an optimally tuned hybrid (PBE-based, with a spin-orbit correction) run on Zn2NF (zinc nitride fluoride) (space group Pna21) finished: computed excess of the least direct gap over the band gap, by the optimally tuned hybrid = 0.09 eV
PET-MAD corrected by r²SCAN, by classical dynamics run on Nb2CuPS2 (space group P63mc), element: Cu, temperature: 600, vacancies: 0 (remark: an upper limit) finished: log tracer diffusion coefficient of Cu (or its upper limit) at 600 K in the perfect crystal = -6.27 log₁₀ of cm²/s
r2SCAN run on W3Mg2Cs2O12 (space group P213) finished: magnetic moment = 0.00 μB per atom
r2SCAN run on PbRh6Ge3Sb (space group P-6m2) finished: formation energy = -0.43 eV per atom
r2SCAN run on Os2Re2W (space group R-3m) finished: density = 21.21 g/cm³, cohesive energy = 7.82 eV/atom, states at Fermi level = 0.76 per eV per atom
DD-r²SCANH run on TiH2P2O6 (space group P-3) finished: computed band gap = 6.20 eV
PET-MAD corrected by r²SCAN+U, by classical dynamics run on Sr6Ni4Ga2O17 (space group C2) (remark: an upper limit) finished: log10 of O's tracer diffusion coefficient (or its upper limit) at 1200 K with 2% of its sites empty, in dynamics under a potential corrected by DFT = -7.08 cm²/s, log ionic conductivity of O (or its upper limit) at 1200 K with 2% of its sites empty = -1.69 log₁₀ of S/cm
PBEsol run on Si: silicon with 2 Cu and 1 Si added, structure 92649c finished: energy from the start = 0.00 eV